DFT results

tetragonal ZrTi2N2O (space group #107) | PBEsol | electronic DOS in a window of about ±0.2 eV centered on the Fermi energy: 0.517 states/eV per atom
ScAg, (110) slab, thickness ≈ 12 Å, Mg substituted for the outermost Sc | PW91 | electronic DOS in a window of about ±0.2 eV centered on the Fermi energy: 0.769 states/eV per atom
tetragonal Sr2CuO2I2 (space group #139) | PBE+D3 (remark: doubtful) | electronic DOS in a window of about ±0.2 eV centered on the Fermi energy: 0.149 states/eV per atom
Sc2Pt3Si2, (010) film, about 13 Å thick, with Hf for the outermost Sc | LDA | electronic DOS in a window of about ±0.2 eV centered on the Fermi energy: 0.399 states/eV per atom
rhombohedral Co2Ni2Cu (10-11) surface (space group #166), 4.2 Å thin film | PBEsol | electronic DOS in a window of about ±0.2 eV centered on the Fermi energy: 1.296 states/eV per atom | degree of spin polarisation around EF: -73.62 % | max. atomic spin moment ms: 1.806 Bohr magnetons
α-Ti2O3 | PW91 (remark: doubtful) | electronic DOS in a window of about ±0.2 eV centered on the Fermi energy: 0.415 states/eV per atom
orthorhombic TiSi (010) surface (space group #65), 8.4 Å thin film | vdW-DF-cx | electronic DOS in a window of about ±0.2 eV centered on the Fermi energy: 0.872 states/eV per atom
rhombohedral Sn4C3Ge (11-20) surface (space group #160), 9.4 Å thin film | r²SCAN (remark: doubtful) | electronic DOS in a window of about ±0.2 eV centered on the Fermi energy: 0.121 states/eV per atom